At the RPBE//rev-vdW-DF2 level, the reaction Ru(acac)3* → Ru(CH3C(O)CHC(CH2)O)(acac)2* + H* on Ru(0001) precovered with 5.0 O per nm² (1.59 nm² cell, acac: acetylacetonate) shows an energy of the transition state less that on the clean surface, both relative to the gas of 0.84 eV.

At the r2SCAN+rVV10//rev-vdW-DF2 level, the decomposition of surface-bound MoF6 to surface-bound MoF5 and F on Mo(110) already carrying 10.7 F adatoms per nm² (surface cell area 1.12 nm²) (remark: the same calculation in rev-vdW-DF2 missed its lab check on clean surfaces' barriers; the layer has a lower arrangement that the search missed; the layer rearranges into a higher form than its reference, and a lower one may exist; DFT didn't follow the whole path; the clean surface's value is doubtful) shows an energy of the transition state less that on the clean surface, both relative to the gas of 0.58 eV.